Relaxed structures from a DFT study of Ni on Si's site in Si2N2O (Cmc21)

They can include metastable forms and reference structures, such as a clean host or a free molecule. Learned potentials proposed many of the starting structures, and made any amorphous part.

A periodic cell (N64NiO32Si63, charge -1, net moment 3 μB), relaxed in HSE06:
160
Lattice="4.4423 8.2515 -9.7118 -4.4423 -8.2515 -9.7118 -13.327 -2.7505 0" pbc="T T T"
N -1.954 -0.678 -18.671
Si -11.756 -3.573 -16.995
Si -10.446 -0.824 -16.997
Si -7.307 -0.832 -16.999
Si -1.576 -0.822 -17
O -13.33 -3.89 -16.763
O -8.88 -1.159 -16.749
N -11.384 -2.058 -16.251
N -6.386 -2.079 -16.241
N -2.49 -2.072 -16.244
N -6.918 0.66 -16.224
N -1.953 0.683 -16.246
Si -10.466 -4.678 -14.565
Si -7.319 -4.671 -14.566
Si -11.761 -1.916 -14.577
Si -6.01 -1.927 -14.57
Si -2.862 -1.923 -14.572
Si -10.442 0.826 -14.565
Si -7.3 0.819 -14.564
Si -1.576 0.833 -14.577
O -8.89 -4.345 -14.342
O -4.436 -1.615 -14.332
O -8.872 1.137 -14.312
O -0.006 1.168 -14.343
N -10.806 -6.212 -13.851
N -11.4 -3.424 -13.842
N -6.391 -3.431 -13.811
N -2.477 -3.426 -13.814
N -10.833 -0.678 -13.814
N -6.922 -0.685 -13.803
N -1.95 -0.674 -13.819
N -6.392 2.073 -13.809
N -2.502 2.071 -13.817
Si -10.453 -6.33 -12.157
Si -11.742 -3.58 -12.152
Si -7.314 -6.324 -12.131
Si -6.004 -3.581 -12.141
Si -2.854 -3.575 -12.142
Si -10.455 -0.834 -12.138
Si -7.303 -0.837 -12.134
Si -1.567 -0.82 -12.146
Si -6.022 1.925 -12.141
Si -2.878 1.922 -12.147
Si -1.568 4.665 -12.145
Si 1.58 4.672 -12.143
O -8.876 -6.675 -11.917
O -13.327 -3.861 -11.913
O -4.427 -3.888 -11.916
O -8.878 -1.147 -11.908
O -4.45 1.616 -11.902
O 0.007 4.349 -11.913
N -10.819 -4.824 -11.512
N -15.274 -7.574 -11.381
N -11.372 -7.586 -11.397
N -6.907 -4.826 -11.378
N -11.384 -2.062 -11.389
N -6.367 -2.072 -11.38
N -2.467 -2.074 -11.383
N -10.82 0.685 -11.387
N -6.93 0.675 -11.382
N -1.978 0.674 -11.385
N -6.401 3.428 -11.379
N -2.491 3.424 -11.385
N 1.948 6.182 -11.386
Si -16.193 -10.173 -9.709
Si -14.89 -7.421 -9.712
Si -11.737 -7.433 -9.715
Si -6.013 -7.421 -9.711
Ni -10.385 -4.612 -9.704
Si -7.242 -4.635 -9.691
Si -11.795 -1.902 -9.715
Si -5.953 -1.916 -9.714
Si -2.83 -1.905 -9.711
Si -10.45 0.826 -9.712
Si -7.303 0.815 -9.71
Si -1.575 0.849 -9.72
Si -6.018 3.576 -9.711
Si -2.876 3.573 -9.714
Si -1.579 6.315 -9.715
Si 1.57 6.329 -9.714
O -13.322 -7.119 -9.489
O -4.438 -7.112 -9.472
O -4.392 -1.522 -9.495
O -8.874 1.136 -9.469
O -0.031 1.283 -9.539
O -4.447 3.909 -9.484
O -0.005 6.635 -9.475
O -8.708 -4.136 -9.342
N -11.406 -8.97 -8.966
N -15.275 -8.927 -8.955
N -6.919 -6.175 -8.955
N -6.21 -3.444 -8.967
N -2.487 -3.422 -8.952
N -10.842 -0.667 -8.956
N -6.915 -0.695 -8.962
N -1.89 -0.672 -8.952
N -6.386 2.066 -8.957
N -2.532 2.062 -8.956
N -6.935 4.821 -8.955
N -1.94 4.802 -8.959
N 1.96 4.827 -8.957
N -10.806 -6.275 -8.934
N -11.537 -3.368 -8.924
Si -10.457 -6.332 -7.294
Si -7.316 -6.315 -7.29
Si -11.782 -3.569 -7.276
Si -5.961 -3.581 -7.279
Si -2.846 -3.571 -7.275
Si -10.459 -0.838 -7.29
Si -7.309 -0.844 -7.295
Si -1.561 -0.814 -7.267
Si -6.024 1.922 -7.281
Si -2.884 1.926 -7.28
Si -1.568 4.667 -7.286
Si 1.581 4.669 -7.287
O -8.882 -1.154 -7.058
O -8.877 -6.621 -6.999
O -4.402 -3.908 -6.974
O -4.453 1.607 -7.029
O 0.007 4.35 -7.048
O -13.343 -3.886 -6.928
N -15.241 -7.562 -6.53
N -10.854 -4.824 -6.529
N -6.907 -4.815 -6.533
N -11.374 -2.064 -6.505
N -6.374 -2.075 -6.534
N -2.499 -2.057 -6.529
N -10.825 0.678 -6.529
N -6.944 0.668 -6.544
N -1.958 0.692 -6.522
N -6.398 3.431 -6.532
N -2.495 3.431 -6.527
Si -10.462 -4.674 -4.869
Si -7.313 -4.673 -4.87
Si -6.013 -1.931 -4.859
Si -2.868 -1.921 -4.856
Si -10.45 0.825 -4.859
Si -7.306 0.813 -4.869
Si -1.574 0.836 -4.851
Si -11.754 -1.921 -4.847
O -8.885 -4.354 -4.634
O -4.441 -1.613 -4.609
O -8.877 1.136 -4.621
O -0.002 1.147 -4.603
N -11.371 -3.428 -4.092
N -6.39 -3.438 -4.103
N -2.479 -3.427 -4.102
N -10.837 -0.674 -4.091
N -6.941 -0.696 -4.11
N -1.955 -0.674 -4.098
N -2.493 2.078 -4.095
Si -11.755 -3.577 -2.427
Si -10.453 -0.828 -2.425
Si -7.309 -0.832 -2.433
Si -1.574 -0.823 -2.428
O -13.329 -3.897 -2.192
O -8.883 -1.159 -2.196
N -11.376 -2.071 -1.669
N -6.39 -2.084 -1.678
N -1.942 0.681 -1.671
